- Zr₅Zn₄ (101) [I4/mmm]: r²SCAN surface formation energy 1.92 J m-2
- ordered Ga₀.₅Al₀.₅N [R3m]: r²SCAN theoretical density 4.75 g/cm³, E_hull (compound itself excluded from the hull) 20 meV atom⁻¹, E_coh per atom 5.12 eV per atom
- YMg₂Zr₅CN₇ [I4mm]: r²SCAN, for the best-conducting or the mean polarisation lowest plasmon energy ħω_p (highest-conductivity or averaged polarization) 1.76 eV
- Lu₂Sc₄SiS₅ [C2/m]: r²SCAN ρ × λ 15.3 10⁻¹⁶ Ω m², product of bulk resistivity and mean free path along the most favourable axis 13.7 10⁻¹⁶ Ω m², ρλ along the worst axis 16.9 10⁻¹⁶ Ω m², transport spin polarisation Pt (negative for minority spin) 0.00 %
- barium zinc oxysulfide (BaZnOS) [Cmcm]: r²SCANh calculated lowest direct bandgap 3.70 eV, theoretical density 5.35 g/cm³, E_hull (compound itself excluded from the hull) -12 meV atom⁻¹
- ErOI [P4/nmm]: r²SCAN+rVV10 shear modulus 27 GPa, elastic modulus 66 GPa
- Y₄TaN₅ [I4]: r²SCAN E_f -1.78 eV per atom
- Ca₂Al₃Zr₁₄N₁₉ [P3m1]: r²SCAN reflectance difference between polarizations at 800 nm 2 points